crystal; symmetry; system; functional; remark; result
tetragonal Ag6GeO4(SeO4); I41/amd; -; DFT (r2SCAN); -; volume per atom 14 Å^3/atom
tetragonal MnTi2O4; I41/a; -; r2SCAN+U; -; O vacancy formation energy E_vac at the surface 5.63 eV
Sr8Hf7VN16; C2/m; -; DFT (PBEsol); -; volume per atom 14 Å^3/atom
L10 PdZn; P4/mmm; (112) surface; DFT (r2SCAN); -; workfunction 4.5 eV
rhombohedral Ba2Mg15Al2; R-3m; -; hybrid DFT (HSE06); -; calculated electronic band gap 0.0 eV
orthorhombic Sr16Nb7AsO24N8; Amm2; -; DFT (r2SCAN); -; formation enthalpy -2.6 eV per atom
trigonal RhPd2; P-3m1; -; DFT (PBEsol); -; "mass density 12.32 g/cm³; energy relative to competing phases 60 meV/atom; electronic DOS g(EF) 2.04 per eV per atom"
orthorhombic BaMg2O3; Immm; -; r2SCAN+rVV10; -; "shear modulus μ 70 GPa; tensile modulus 175 GPa"
monoclinic CuSi2P3; Cc; (010) surface; r2SCAN+rVV10; -; "electron affinity χ from a semilocal functional 4.45 eV; semilocal ionization energy 4.93 eV"
TaMo2; I4/mmm; (110) surface; r2SCAN+rVV10; -; surface formation energy 3.4 J m⁻²
Dy2PtSn; P21/m; -; r2SCAN+rVV10; 4f moments left out; net spin moment 0.0 μB/atom
rhombohedral ZnMnCl4; R-3m; -; r2SCAN+U+rVV10; -; volume per atom 22 Å^3/atom
Tb2Cd7; P-3m1; (11-20) surface; DFT (r2SCAN); on (11−20), with the saddle 0.41 eV below the gas; H2O dissociation barrier starting from the gas-phase molecule at the r2SCAN level 0.00 eV
LaNiAs; P63/mmc; -; HSE06 with spin-orbit coupling; -; HSE06 energy gap without minus with spin-orbit interaction 0.00 eV
MgZnGe; Pnma; -; DFT (r2SCAN); -; mean formation energy of a set of vacancies 0.51 eV
hexagonal BaSn3O4; P-62c; -; DD-r2SCANH with spin-orbit coupling; -; Eg^dir − Eg (DD-r2SCANH) 0.00 eV